Simulation summary

| compound | case | theory | remark | vertical trap level above E_V of Al0.25Ga0.75N, charge state +2 → +1 [eV] | Franck-Condon relaxation energy in charge state +1 after the vertical transition from +2 [eV] | vertical trap level above E_V of Al0.25Ga0.75N, charge state +1 → +2 [eV] | Franck-Condon relaxation energy in charge state +2 after the vertical transition from +1 [eV] | offset ΔQ of the potential energy minima in the configuration coordinate diagram, +2/+1 [amu^½ Å] |
|---|---|---|---|---|---|---|---|---|
| N-vacancy defect near the interface between Al2O3 and Al0.25Ga0.75N(0001) | Al2O3 on Ga-face Al0.25Ga0.75N(0001), interface 1, 4.0 Å deep in the Al0.25Ga0.75N, 2 Al + 2 Ga neighbours | HSE06 | one site in one model; a metastable level; this method missed its lab check | 1.65 | 1.06 | -0.35 | 0.94 | 3.6 |